Computed values

| formula | system | method | remark | result |
|---|---|---|---|---|
| ceria (ceric oxide) | Cd-on-Ce substitution | DD-RSH-CAM | this charge state isn't settled | shortest Cd–O separation, defect charge -2 2.46 Å; distance of the Cd atom from the lattice site, charge -2 0.00 Å |
| a free-standing (001) film of 6 cation layers cut from monoclinic (P21/c) Hf0.5Zr0.5O2 | Hf and Zr in alternate planes, 2×1 cell, bare, doped with 1 Sr for Hf and 1 O vacancy per 53 Å² cell, dopants in the middle layers | PBEsol on r2SCAN+rVV10 geometries | not checked against measurements | solution energy E_sol referenced to NaCl-type SrO and monoclinic HfO2 1.044 eV per Sr |